Relaxed structures from a DFT study of the reaction SiH4(g) → SiH3* + H* (dissociative adsorption) at the two atoms of one dimer (bare Ge and bare Ge) on clean Si(001)-2×1, with its top two layers of Ge

They can include metastable forms and reference structures, such as a clean host or a free molecule. Learned potentials proposed many of the starting structures, and made any amorphous part.

A slab (Ge32H36Si81), relaxed in r2SCAN+rVV10 with the first 64 atoms held:
149
Lattice="15.3748 0 0 0 15.3748 0 0 0 25" pbc="T T F"
H 1.922 0.789 6
H 5.766 0.789 6
H 9.609 0.789 6
H 13.453 0.789 6
H 1.922 3.055 6
H 5.766 3.055 6
H 9.609 3.055 6
H 13.453 3.055 6
H 1.922 4.633 6
H 5.766 4.633 6
H 9.609 4.633 6
H 13.453 4.633 6
H 1.922 6.899 6
H 5.766 6.899 6
H 9.609 6.899 6
H 13.453 6.899 6
H 1.922 8.476 6
H 5.766 8.476 6
H 9.609 8.476 6
H 13.453 8.476 6
H 1.922 10.742 6
H 5.766 10.742 6
H 9.609 10.742 6
H 13.453 10.742 6
H 1.922 12.32 6
H 5.766 12.32 6
H 9.609 12.32 6
H 13.453 12.32 6
H 1.922 14.586 6
H 5.766 14.586 6
H 9.609 14.586 6
H 13.453 14.586 6
Si 1.922 1.922 6.968
Si 5.766 1.922 6.968
Si 9.609 1.922 6.968
Si 13.453 1.922 6.968
Si 1.922 5.766 6.968
Si 5.766 5.766 6.968
Si 9.609 5.766 6.968
Si 13.453 5.766 6.968
Si 1.922 9.609 6.968
Si 5.766 9.609 6.968
Si 9.609 9.609 6.968
Si 13.453 9.609 6.968
Si 1.922 13.453 6.968
Si 5.766 13.453 6.968
Si 9.609 13.453 6.968
Si 13.453 13.453 6.968
Si 0 1.922 8.327
Si 3.844 1.922 8.327
Si 7.687 1.922 8.327
Si 11.531 1.922 8.327
Si 0 5.766 8.327
Si 3.844 5.766 8.327
Si 7.687 5.766 8.327
Si 11.531 5.766 8.327
Si 0 9.609 8.327
Si 3.844 9.609 8.327
Si 7.687 9.609 8.327
Si 11.531 9.609 8.327
Si 0 13.453 8.327
Si 3.844 13.453 8.327
Si 7.687 13.453 8.327
Si 11.531 13.453 8.327
Si 3.87 0 9.682
Si 7.664 0 9.682
Si 11.557 0 9.689
Si 15.348 0 9.689
Si 3.871 3.843 9.688
Si 7.659 3.842 9.686
Si 11.554 3.844 9.681
Si 15.348 3.844 9.681
Si 3.871 7.687 9.68
Si 7.662 7.687 9.679
Si 11.558 7.687 9.686
Si 15.35 7.687 9.688
Si 3.872 11.532 9.688
Si 7.659 11.533 9.686
Si 11.554 11.531 9.681
Si 15.348 11.531 9.681
Si 1.925 0 10.978
Si 9.607 0 10.983
Si 1.919 3.843 10.977
Si 9.607 3.842 10.977
Si 1.928 7.688 10.976
Si 9.607 7.687 10.973
Si 1.92 11.533 10.976
Si 9.608 11.534 10.977
Si 5.767 0 11.101
Si 13.452 0 11.119
Si 5.766 3.844 11.118
Si 13.451 3.843 11.099
Si 5.767 7.688 11.098
Si 13.454 7.687 11.115
Si 5.767 11.531 11.118
Si 13.452 11.53 11.099
Si 1.922 1.922 12.308
Si 9.61 1.924 12.312
Si 1.926 5.765 12.306
Si 9.611 5.764 12.299
Si 1.927 9.611 12.304
Si 9.612 9.611 12.298
Si 1.922 13.453 12.308
Si 9.611 13.452 12.313
Si 5.769 1.918 12.493
Si 13.451 1.926 12.493
Si 5.774 5.771 12.492
Si 13.451 5.762 12.491
Si 5.775 9.605 12.491
Si 13.453 9.611 12.49
Si 13.453 13.448 12.492
Si 5.769 13.457 12.494
Ge 3.793 1.786 13.84
Ge 7.742 1.786 13.848
Ge 0.051 2.057 13.841
Ge 11.48 2.061 13.847
Ge 0.054 5.625 13.835
Ge 11.465 5.627 13.82
Ge 3.797 5.905 13.84
Ge 7.749 5.912 13.84
Ge 3.797 9.474 13.839
Ge 7.75 9.461 13.84
Ge 0.056 9.743 13.832
Ge 11.466 9.746 13.818
Ge 0.052 13.312 13.842
Ge 11.483 13.314 13.848
Ge 3.793 13.592 13.842
Ge 7.741 13.587 13.848
Ge 10.568 0 14.686
Ge 2.882 3.846 14.679
Ge 8.657 3.848 14.678
Ge 0.972 7.684 14.67
Ge 2.881 11.532 14.68
Ge 8.657 11.525 14.679
Ge 0.964 15.372 14.68
Ge 10.611 7.688 14.756
Ge 3.333 0.002 15.531
Ge 8.199 -0.001 15.535
Ge 0.511 3.845 15.527
Ge 11.027 3.859 15.524
Ge 3.336 7.69 15.53
Ge 8.191 7.687 15.548
Ge 0.509 11.523 15.527
Ge 11.027 11.515 15.524
H 13.489 6.428 16.506
H 11.433 7.713 16.609
H 13.559 8.876 16.577
Si 12.885 7.653 17.071
H 12.837 7.607 18.55
